According to HISS, Ag1 Al3 As1 P1 Te2 [#24] (remark: doubtful: it includes the strain energy of another functional's geometry) has a mixing energy relative to AgAl₃As₂Te₂ and AgAl₃P₂Te₂ in the P4̄m2 structure of 0.760 meV per atom.